Simulation summary

Compound	Symmetry	System	Functional	Remark	Result
In vacancy near where Al2O3 meets the cation-terminated (001) face of In0.5Ga0.5As	-	3.3 Å into the In0.5Ga0.5As from interface 2, the lower cation-terminated (001) face of In0.5Ga0.5As against Al2O3, at a site bonded to 4 As	HSE	one site in one model; one charge is only metastable; the defect moves or rebonds away from this site; this method missed its lab check	transition level above valence band of In0.5Ga0.5As (+2/+1) -0.41 eV; transition level below conduction band of In0.5Ga0.5As (+2/+1) 0.93 eV; transition level above valence band of amorphous Al2O3 (+2/+1) 1.50 eV; transition level below conduction band of amorphous Al2O3 (+2/+1) 3.93 eV
Al atom inserted into amorphous HfAl2O5	-	charge +3, mean over cells	DD-PBE0 on r²SCAN geometries	not checked against measurements; a learned potential made the glass; a saddle is unconfirmed; may be too low, as a lower state was found; a lower path may be missing; the glass settles at the lowest site, which raises the barrier	barrier to migrate 10 Å from its lowest site 3.75 eV
ordered Hf0.5Zr0.5O2	#7	Si replacing Hf complexed with Ta replacing Hf, an ordered alloy, in its lowest form at each charge	r²SCAN	its two charges lie on unlike sites or axes; not checked against measurements	transition level above valence band (+1/-1) 4.02 eV; pressure coefficient of the transition level's height above the valence band (+1/-1) 13 meV/GPa; pressure coefficient of the transition level's depth below the conduction band (+1/-1) 0 meV/GPa
GaP (gallium phosphide)	-	O replacing P complexed with the Ga vacancy, charge -1, spin 1/2, about C1 symmetry, nucleus: P with 4 Ga at 2.36 to 2.41 Å, 7.44 Å from the atom with the most spin	DD-PBE0 on HSE06 geometries	the isotropic part lacks core polarization	isotropic ³¹P hyperfine coupling a 27.2 MHz; axial ³¹P hyperfine coupling b (A∥ = a + 2b) 13.5 MHz
free-standing (100) slab of polar orthorhombic (Pca21) Hf0.5Zr0.5O2 with 6 cation layers	-	polar axis c, Hf and Zr in alternate planes, 1×2 cell, bare, doped with 1 Be for Hf and 1 O vacancy per 51 Å² cell, dopants in the second cation layer at the face with the lower vacuum level before doping	r²SCAN+rVV10	not checked against measurements; the doped film is only metastable	mean change on doping in the bond vectors of cation layer 1 (counted from the face with the higher vacuum level before doping) 0.01 Å; mean change on doping in the bond vectors of cation layer 2 (counted from the face with the higher vacuum level before doping) 0.01 Å; mean change on doping in the bond vectors of cation layer 3 (counted from the face with the higher vacuum level before doping) 0.03 Å; mean change on doping in the bond vectors of cation layer 4 (counted from the face with the higher vacuum level before doping) 0.09 Å; mean change on doping in the bond vectors of cation layer 5 (counted from the face with the higher vacuum level before doping) 0.60 Å; mean change on doping in the bond vectors of cation layer 6 (counted from the face with the higher vacuum level before doping) 0.68 Å
α-cristobalite SiO2(101) with 4.9 single silanols per nm²	-	band of the O-C stretch of CH3 bonded to O (the 3rd highest in wavenumber of 3 such; one mode per cell) at the reacting site before the step O-Hf(OMe)3* → O-HfH(OMe)2* + H2C=O (earlier: Hf(OMe)4 monomer binds at O-H and loses OMe as MeOH), 1.6 nm² cell	r²SCAN+rVV10	-	mean length of the stretching bonds 1.424 Å; Cartesian force constant between the bond's two atoms (along the bond) 20.4 eV/Å²
bixbyite (Ia-3) In2O3 with a hydroxylated (111) face carrying bridging OH at an areal density of 3.4 nm⁻²	-	N atom (in C6H18N3Sn; bonded to 2 C and Sn) of the adsorbed product of the step O-H* + Sn(NMe2)4 → O-Sn(NMe2)3* + HNMe2, coverage 0.56 per nm²	r²SCAN ΔSCF on r²SCAN+rVV10 geometries	its lab check passed, but had no case like this; the product may have lower forms	core-level N 1s binding energy (from the vacuum level of the adsorbate-free surface, calibrated to one measured line) 402.89 eV
amorphous phase of GeSe	-	reaction Ge-Se + HF → Ge-F + H-Se of one molecule with one Ge-Se bond, at one 2.55 Å bond picked for a low transition state, with the attacked Ge bonded to 2 Se, and the leaving Se to 2 Ge at an angle of 107° to the bond, in the product	r²SCAN+rVV10	a learned potential made the glass; the attacked bond doesn't fully break	distance from the attacked Ge to the leaving Se 2.74 Å; distance from the attacked Ge to the molecule's F 1.88 Å; distance from the molecule's F to the transferred H 2.59 Å; distance from the leaving Se to the transferred H 1.49 Å
the gas-phase protolysis Mo(N(CH3)2)4 + (CH3)3CNH2 → Mo((CH3)3CNH)(N(CH3)2)3 + HN(CH3)2	-	-	r²SCAN-D4//ωB97X-D3(BJ)	the same calculation in ωB97M-V missed its lab check on activation energies; part of the path wasn't followed, so the barrier may be higher	activation enthalpy at 298 K (from separated reactants, singlet path) 73.8 kJ/mol
OsSi (osmium monosilicide)	#221	suspended (100)-oriented film, 0.73 nm in thickness,, 5 atomic layers, both faces Si-terminated, 300 K, current along [011]	PBEsol + non-self-consistent spin-orbit coupling on rescaled r²SCAN geometries	not checked against measurements; a lower magnetic state may have been missed; functionals differ widely on its moments	ballistic conductance per width (Fermi level shifted by -0.2 eV) 8.30 G₀/nm; ballistic conductance per width (Fermi level shifted by -0.1 eV) 8.64 G₀/nm; ballistic conductance per width (Fermi level shifted by +0.1 eV) 6.90 G₀/nm; ballistic conductance per width (Fermi level shifted by +0.2 eV) 7.41 G₀/nm
SiH2F2(ads) → SiHF2(ads) + H(ads) on HfSi(210) (Si termination, b < c < a setting)	-	-	rev-vdW-DF2	not checked against measurements	reaction energy (each species adsorbed separately) 0.29 eV
the reaction CCHCCC* → CCHCC* + C* on Al/Ru-terminated RuAl(110)	-	-	r²SCAN+rVV10//rev-vdW-DF2	the same calculation in rev-vdW-DF2 missed its lab check; the slab's lower magnetic state isn't used	activation barrier from the adsorbed reactant 1.04 eV
interfacial O vacancy in the SiO2/Si(001) model 3	-	5.7 Å into the amorphous SiO2 from interface 1, total charge 0, reaction: Si-Si + NH3 → Si-NH2 + H-Si	HISS	one path at one site in one model; an end point may not be fully relaxed; may include a change elsewhere in the stack; not checked against measurements	forward barrier 0.80 eV; reverse barrier 2.44 eV; reaction energy (final less initial state) -1.64 eV
TaSi2	P6222	interstitial Cl, another low site, Cl next to 5 Si and 2 Ta, host Si displaced off the lattice sites, 0.87 Å from the nearest ideal Si site	r²SCAN	not checked against measurements	relative energy (above r2SCAN's most stable site, which has Cl next to 6 Si and 2 Ta, host Si displaced off the lattice sites; without zero-point energy) 0.04 eV
β-ZrF4(-111)	-	reaction Zr(OCH3)2* + F* + Si(CH3)3(OCH3)(g) → Zr(OCH3)3* + SiF(CH3)3(g) at a top Zr atom (originally bonded to 6 F), 1.80 nm² cell	ωB97M-V//r²SCAN+rVV10	not checked against measurements; a state may be metastable	reaction energy of the ligand's uptake -0.15 eV
indium zinc oxide (amorphous, 1 In per 3 Zn)	-	In atom (bonded to 5 O at 2.09 to 2.20 Å), defect-free, quenched sample 7	HSE06 on r²SCAN geometries	such values missed their lab check, which had only other elements; a learned potential made the glass	quadrupole coupling C_Q of ¹¹⁵In -132 MHz
metal-ferroelectric-metal stack of (111)-oriented Pca2_1 Hf0.5Zr0.5O2 and Rh(111) electrodes at zero bias	-	6 cation planes thick, ordered alloy, fcc Rh strained to fit the film, abrupt single-domain model, polarization counted from cubic fluorite, with 1/2 O added and 1/2 H added for each outermost cation at its top interface, polarized toward the top interface	TASK on r²SCAN+rVV10 geometries	not checked against measurements	out-of-plane electric field in the film (negative if it opposes the polarization) 3.0 MV/cm
amorphous In-Ga oxide (In:Ga = 2:1)	-	In atom (bonded to 6 O; 3.84 Å from the defect) at interstitial H (charge +1; as a hydroxyl; nearest metals Ga at 2.2 Å, Ga at 2.5 Å, In at 2.7 Å, In at 2.8 Å and Ga at 2.8 Å)	r²SCAN	not checked against measurements; a learned potential made the glass; without the cell's charged background, about 0.2 eV higher per unit of positive charge; with the core hole its sign may differ	initial-state In 1s binding-energy shift (relative to its element's mean in the defect-free film) -0.28 eV; initial-state In 1s binding-energy shift (relative to the same atom without the defect) 0.04 eV
2H-molybdenum diselenide	-	K replacing Mo	HSE	not converged with the cell's size; a less sure level; a charge may not be stable	transition level above valence band (+1/0) 0.05 eV; transition level below conduction band (+1/0) 1.37 eV
the aqueous cleavage of the Sn-O bond of Sn(OH)2F-OSn(OH)3 (a cluster model of SnO2) by HCl	-	3 further explicit waters, etchant at 1 mol/L, its parts already together, a path on which the metal first binds the new group	PBE0-D3(BJ)/SMD//B3LYP-D4	this method missed its lab check; includes the metal's uptake of water; the metal may hold too few waters; forms with a further bridge, which can be much lower, were left out	Gibbs energy of the reactant complex relative to the separated reactants (25 °C) -84.7 kJ/mol; Gibbs energy of the first transition state relative to the separated reactants (Sn-Cl forms, 25 °C) -65.2 kJ/mol; Gibbs energy of the intermediate relative to the separated reactants (with the bond whole and a new group other than water on the metal, 25 °C) -127.0 kJ/mol; Gibbs energy of the second transition state relative to the separated reactants (Sn-O breaks, 25 °C) -80.8 kJ/mol; Gibbs energy of the product complex relative to the separated reactants (25 °C) -104.0 kJ/mol
HfSiO4 (hafnium silicate)	#141	La replacing Hf complexed with P replacing Si, in its lowest form at each charge	HSEsol	its two charges lie on unlike sites or axes; not checked against measurements	transition level above valence band (0/-2) 6.04 eV; pressure coefficient of the transition level's height above the valence band (0/-2) 21 meV/GPa; pressure coefficient of the transition level's depth below the conduction band (0/-2) 2 meV/GPa
indium zinc oxide (amorphous, 2 In per 1 Zn)	-	H atom (of a hydroxyl; nearest O at 0.995 and 1.68 Å; its O has In at 2.28 Å (which has 6 O), In at 2.36 Å (6 O), In at 2.53 Å (4 O)) at interstitial H (charge -1; as a hydroxyl; nearest metals In at 2.4 Å, In at 2.7 Å, In at 2.7 Å, In at 2.8 Å and Zn at 2.8 Å)	r²SCAN	such values missed their lab check, which had only other elements; a learned potential made the glass; the structure isn't a minimum in HSE06; it may ionize in a larger cell; metals trap two of the electrons, and in HSE06 such forms are almost never as stable as charge +1	quadrupole coupling C_Q of ²H 0.204 MHz; field-gradient asymmetry η 0.07
MgO (magnesium oxide)	-	Au replacing Mg, net spin 2 μB at charge +1 and 1 μB at charge 0	DD-r²SCAN	the spin is unsure; the carrier changes its orbital on the way; such barriers missed their lab check, and real ones can be far lower	classical capture barrier from the configuration-coordinate curves (hole capture at charge 0) 1.00 eV; Marcus capture barrier (hole capture at charge 0) 0.72 eV
decomposition step of surface-bound cyclic CCCH2CH2CH(O)CCH2CH to cyclic CCCH2CH2CH(O)CCHCH plus adsorbed H on Ir(100)	-	-	rev-vdW-DF2	this method missed its lab check	activation barrier from the adsorbed reactant 0.62 eV
amorphous phase of ZnSnO3	-	reaction Sn-O + H2O → Sn-OH + H-O of one molecule with one Sn-O bond, at one 2.13 Å bond picked as typical, with the attacked Sn bonded to 6 O, and the leaving O to 1 Zn and 2 Sn at angles of 102° and 134° to the bond, in the product	r²SCAN+rVV10	a learned potential made the glass; other bonds change too; the molecule falls apart with no barrier; the attacked bond doesn't fully break	Bader charge of the attacked Sn 2.53 e; Bader charge of the leaving O -1.30 e; Bader charge of the molecule's O -1.32 e; Bader charge of the transferred H 0.63 e
the reaction Si3H8* → SiH3SiH2SiH2* + H* on Si-terminated C54-TiSi2(111) precovered with 15.4 F per nm²	-	1.36 nm² cell	harmonic transition-state theory on rev-vdW-DF2	this method missed its lab check on clean surfaces' barriers; the surface itself rearranges; the layer rearranges into a lower form than its reference; an adsorbed state may be short-lived; it may split as it lands; the layer has a lower arrangement that the search missed; counts from the reactant's rearranged layer; may include a further rebuilding of the surface	log10 of the forward rate constant in s⁻¹ (200 °C) -3.3; log10 of the forward rate constant in s⁻¹ (300 °C) -0.7; log10 of the forward rate constant in s⁻¹ (400 °C) 1.1
ordered Mg0.75Cd0.25Te	#215	Al replacing Cd, an ordered alloy	r²SCAN+rVV10	-	unpaired electrons (charge +1) 0.0; unpaired electrons (charge 0) 1; unpaired electrons (charge -1) 0.0
fluorinated anatase TiO2(101), with 5.2 terminal F and 5.2 bridging F per nm²	-	etch step *TiF2 + *O + HF(g) + H2O(g) → *TiF2-F + *O-H + H2O(g), where F is shared with Ti (HF splitting its H-F bond over TiF2 and O, with H2O as the proton's relay), 1.16 nm² cell	ωB97M-V//r²SCAN+rVV10	not checked against measurements; a higher saddle may lie on the way; the saddle covers only a later part of the step	activation barrier (from the adsorbed state) 0.73 eV; transition-state energy (relative to the separated reactants) 0.00 eV; overall barrier (largest rise from any state to a later one, desorption included) 1.33 eV
intermediate in the aqueous cleavage of the Si-O bond of Si(OH)3-OC2H5 (a cluster model of deposited SiO2) by HF with H3O⁺	-	3 further explicit waters, etchant at 1 mol/L, its parts already together, associative path; at this point: adduct	ωB97M-V/SMD//B3LYP-D4	-	Si-O Wiberg bond order (bond to the leaving group) 0.38; intrinsic atomic orbital charge on the central Si 1.93 e; intrinsic atomic orbital charge on the leaving O -0.56 e; Si-F Wiberg bond order (new bond) 0.53
LiNbO3-type lithium tantalate	-	Au replacing Ta, in the growth that favours it most, with chemical potentials relative to the elements of 0 eV for Au and -8.51 eV for Ta	r²SCAN with HSE06 band edges	not checked against measurements	formation energy with Fermi level at valence band top (charge -3) 12.93 eV; formation energy with Fermi level at valence band top (charge -4) 16.54 eV; formation energy with Fermi level in mid gap 3.79 eV
GaN (gallium nitride)	-	Sn replacing Ga complexed with the N vacancy, in its lowest form at each charge	HSE	not checked against measurements	relaxation volume (charge 0) 4.3 Å³; slope of the formation energy with tensile biaxial strain in the (001) plane (charge 0) -64 meV/%; slope of the formation energy with tensile strain under uniaxial stress along [100] (charge 0, minimum over orientations) -67 meV/%; slope of the formation energy with tensile strain under uniaxial stress along [100] (charge 0, maximum over orientations) 65 meV/%
CoCl2 adsorbed on the (100) face of CoSi terminated by both cobalt and silicon and already bearing 13.7 silicon adatoms per square nanometer	-	1.17 nm² cell	RPBE//rev-vdW-DF2	the same calculation in rev-vdW-DF2 missed its lab check on clean surfaces; it may split as it lands	adsorption energy (negative if bound) -2.38 eV; change in adsorption energy from the clean surface (positive if weaker) 0.22 eV